Computed values

## SnSiI8 in P213, ion: I, by: vacancy, charge: -1, directions: 1
a learned potential (on structures that it relaxed and DFT didn't) results
migration barrier for I⁻ by vacancies along the easiest path, by a learned potential: 0.54 eV